Simulation summary

crystal  symmetry  theory  lattice parameter a [Å]  unit-cell parameter c [Å]  theoretical density [g/cm^3]  mean distance to the closest neighbouring atom [Å]
TaNbRu4Rh2  P4/mmm, tetragonal  DFT-r2SCAN  5.452  3.895  12.68  2.720